First-principles data

| Compound | System | Functional | Remark | Fermi-contact hyperfine coupling a for silicon-29 [MHz] | ²⁹Si dipolar hyperfine coupling T (A∥ = a_iso + 2T) [MHz] |
|---|---|---|---|---|---|
| elemental silicon | Sb(Si)–V(Si) center, charge 0, spin 1/2, about Cs symmetry, nucleus: Si with 3 Si at 2.34 to 2.35 Å, with the most spin | PBEsol on HSE06 geometries | the ground state is unsure; the isotropic part lacks core polarization | -240 | -41.3 |